Simulation summary

compound & case & theory & remark & segregation energy from a substitutional site in bulk Nb (negative if bound) (most stable site) [eV] \\
\hline
Co solute atom in the [001]-tilt Σ5 (310) symmetric grain boundary of bcc Nb & area per solute atom of 0.86 nm² & PBEsol & the same calculation in r2SCAN missed its lab check; the two sides sheared, so it depends on the coverage & -0.87 \\